First-principles data

With r2SCAN, we obtain for monoclinic Ti₃Ni₄As₄ (111) in Pm (without spin polarization) a surface formation energy of 1.49 J/m².
Calculations on Fe15O16 in P1 with r2SCAN+U yield a crystallographic density Dx of 5.59 g/cm^3 and an energy above the convex hull of competing phases of 36 meV/atom.